Calculated properties

Q: What does r2SCAN + harmonic transition-state theory give for migration of the Cl interstitial in PtAl2 [Fm-3m, No. 225] (Cl replacing Pt at rest, the Pt atom kicked out, gas reference HCl and H2 at 1 bar each, dilute, no compounds formed) (remark: not checked against measurements; the lowest interstitial has a host atom off its site, which may take a high barrier to reach; in the undisturbed crystal it would dissolve less, bind to vacancies much more strongly and perhaps move faster; an unconverged hop may be higher; reaching this path from the most stable site may cost more)?
A: The log₁₀ of the permeability Φ (atoms m⁻¹ s⁻¹) at 100 °C is -31.2, the log₁₀ of the permeability Φ (atoms m⁻¹ s⁻¹) at 400 °C is -9.3 and the log₁₀ of the permeability Φ (atoms m⁻¹ s⁻¹) at 800 °C is 0.9.

Q: What does RPBE + harmonic transition-state theory on rescaled r2SCAN geometries and vibrations give for migration of the Cl interstitial in VN [P-6m2, No. 187] (parallel to [001], the direction of highest diffusivity, in 1 bar HCl + 1 bar H2, treated as a dilute solid solution with no compound phases, at equilibrium Cl replaces one N and pushes it off its site) (remark: not checked against measurements; the lowest interstitial has a host atom off its site, which may take a high barrier to reach; in the undisturbed crystal it would dissolve less, bind to vacancies much more strongly and perhaps move faster; the small cell strains the interstitial, raising its energy; the small cell strains the saddle, raising its energy; one saddle of the network is mostly a move of host atoms, with an assumed prefactor; a lower path may have been missed)?
A: The log₁₀ of the permeability Φ (atoms m⁻¹ s⁻¹) at 100 °C is -172.0, the log₁₀ of the permeability Φ (atoms m⁻¹ s⁻¹) at 400 °C is -88.0 and the log₁₀ of the permeability Φ (atoms m⁻¹ s⁻¹) at 800 °C is -48.8.

Task: estimate the r2SCAN + harmonic transition-state theory result for migration of the C interstitial in HfB2 [P6/mmm, No. 191] (direction of maximum diffusivity, lying in (001), in 1 bar CH4 + 1 bar H2, extrapolated from the dilute limit ignoring compound formation) (remark: not checked against measurements).
Answer: log₁₀ of the permeability Φ (atoms m⁻¹ s⁻¹) at 100 °C -74.7, log₁₀ of the permeability Φ (atoms m⁻¹ s⁻¹) at 400 °C -29.1 and log₁₀ of the permeability Φ (atoms m⁻¹ s⁻¹) at 800 °C -7.6

Q: What does r2SCAN+rVV10 + harmonic transition-state theory on rescaled r2SCAN geometries and vibrations give for migration of the Br interstitial in TiAl3 [I4/mmm, No. 139] (ground state Br_Al with the Al atom pushed out, fast direction lying in (001), p(Br2) = 1 bar, infinite dilution, compound formation suppressed) (remark: not checked against measurements; one saddle of the network is mostly a move of host atoms, with an assumed prefactor)?
A: The log₁₀ of the permeability Φ (atoms m⁻¹ s⁻¹) at 100 °C is -59.5, the log₁₀ of the permeability Φ (atoms m⁻¹ s⁻¹) at 400 °C is -25.4 and the log₁₀ of the permeability Φ (atoms m⁻¹ s⁻¹) at 800 °C is -9.4.

Q: What does r2SCAN+rVV10 + harmonic transition-state theory on rescaled r2SCAN geometries and vibrations give for migration of the O interstitial in Nb4N3 [I4/mmm, No. 139] (O replacing N at rest, the N atom expelled, fastest in-plane direction of (001), 1 bar H2O + 1 bar H2, ideal dilute solution, no compound phase) (remark: not checked against measurements; the lowest interstitial has a host atom off its site, which may take a high barrier to reach; in the undisturbed crystal it would dissolve less, bind to vacancies more strongly and perhaps move faster; one saddle of the network is mostly a move of host atoms, with an assumed prefactor; a lower path may have been missed; reaching this path from the most stable site may cost more; beyond the dilute limit, so only a formal value)?
A: The log₁₀ of the permeability Φ (atoms m⁻¹ s⁻¹) at 100 °C is -19.0, the log₁₀ of the permeability Φ (atoms m⁻¹ s⁻¹) at 400 °C is -1.4 and the log₁₀ of the permeability Φ (atoms m⁻¹ s⁻¹) at 800 °C is 7.0.

Task: estimate the RPBE + harmonic transition-state theory on rescaled r2SCAN geometries and vibrations result for migration of the Ar interstitial in TiAlN2 [I41/amd, No. 141] (stable site: Ar in place of N, N pushed out, fastest path inside the (001) plane, 1 bar partial pressure of Ar, dilute, no compound forming) (remark: not checked against measurements; the small cell strains the interstitial, raising its energy; the small cell strains the saddle, raising its energy).
Answer: log₁₀ of the permeability Φ (atoms m⁻¹ s⁻¹) at 100 °C -200.1, log₁₀ of the permeability Φ (atoms m⁻¹ s⁻¹) at 400 °C -104.2 and log₁₀ of the permeability Φ (atoms m⁻¹ s⁻¹) at 800 °C -59.7

Task: estimate the r2SCAN + harmonic transition-state theory on rescaled RPBE geometries and vibrations result for migration of the He interstitial in Co [Fm-3m, No. 225] (FM, p_He = 1 bar, assuming the solution stays dilute and no compound forms) (remark: not checked against measurements; this functional tends to overestimate metals' moments).
Answer: log₁₀ of the permeability Φ (atoms m⁻¹ s⁻¹) at 100 °C -51.8, log₁₀ of the permeability Φ (atoms m⁻¹ s⁻¹) at 400 °C -21.2 and log₁₀ of the permeability Φ (atoms m⁻¹ s⁻¹) at 800 °C -7.0

Q: What does r2SCAN+rVV10 + harmonic transition-state theory on rescaled r2SCAN geometries and vibrations give for Ar migration by the interstitial mechanism in Pt [Fm-3m] (at rest Ar takes a site of Pt and pushes that atom out, under 1 bar of Ar, as if the solution stayed dilute and no compound formed) (remark: not checked against measurements; run without spin, though r2SCAN would give the crystal moments; the small cell strains the interstitial, raising its energy; the small cell strains the saddle, raising its energy; the barrier differs much at the rougher settings that chose the path; reaching this path from the most stable site may cost more)?
A: The log₁₀ of the permeability Φ (atoms m⁻¹ s⁻¹) at 100 °C is -139.4, the log₁₀ of the permeability Φ (atoms m⁻¹ s⁻¹) at 400 °C is -70.4 and the log₁₀ of the permeability Φ (atoms m⁻¹ s⁻¹) at 800 °C is -38.4.